DFT results

Calculations on a (100)-oriented surface of NbHf$_{4}$C$_{5}$ (I4/m) (7.2 Å thick film) with r2SCAN+SOC (remark: doubtful: it includes the strain energy of another functional's geometry) yield a surface energy of 2.60 J/m².
With HSE, we obtain for a (100)-oriented surface of ordered GaAs$_{0.8}$Sb$_{0.2}$ (I$\bar{4}$m2) (4.1 Å thick film) a surface energy of 0.49 J/m².
Calculations on a (11$\bar{2}$0)-oriented surface of AgBr$_{3}$ (R$\bar{3}$m) (4.2 Å thick film) with GGA-PBEsol yield a surface energy of 0.06 J/m².
Calculations on the (110) surface of Au5AgZn4 (P4/mmm) (8.6 Å film) with GGA-PBEsol yield a surface energy of 1.04 J/m².
With HISS, we obtain for a (100)-oriented surface of Rh$_{3}$GeBi$_{2}$ (Cmc2$_{1}$) (17.4 Å thick film) (remark: doubtful: it includes the strain energy of another functional's geometry) a surface energy of 0.88 J/m².
With GGA-PBEsol, we obtain for the (100) surface of Ag2H2F5 (Immm) (3.5 Å film) a surface energy of 0.26 J/m².
Calculations on a (010)-oriented surface of CdGePAs (Cc) (16.5 Å thick film) with LDA (remark: doubtful: it includes the strain energy of another functional's geometry) yield a surface energy of 0.75 J/m².
Calculations on a (010)-oriented surface of ZnCd$_{3}$S$_{2}$Se$_{2}$ (Amm2) (15.8 Å thick film) with WC (remark: doubtful: it includes the strain energy of another functional's geometry) yield a surface energy of 0.32 J/m².